* Si0.7Mg0.3O1.7/single-layer MoS2: r²SCAN (remark: a learned potential made the glass; this method failed its lab check) gate insulator density ρ_ins 2.365 g cm⁻³, electronic contribution to the insulator's dielectric constant 2.247